Computed values

With GGA-PBE, we obtain for a (10-10)-oriented surface of hcp palladium (P63/mmc) (slab thickness = 11.8 Å) (remark: doubtful: it includes the strain energy of another functional's geometry) a surface energy γ of 1.37 J m-2. Experiment gives Pd (fcc, Fm-3m) a mean surface energy of 2.1 J/m².

Calculations on a neutral Ti vacancy (VTi) in titanium monosilicide (Cmmm) (titanium-rich, 32 atoms/cell) with GGA-PBEsol yield an E_f of 1.68 eV.

With HSE06@PBE, we obtain for a (11-20)-oriented surface of ordered Mg0.5Zn0.5O (P-6m2) (slab thickness = 7.0 Å) an ionization potential (IP) of 6.29 eV.

With GGA-PBE, we obtain for the (100) surface of TaNbC2 (C2/m) (11.1 Å film) a surface energy γ of 3.15 J m-2.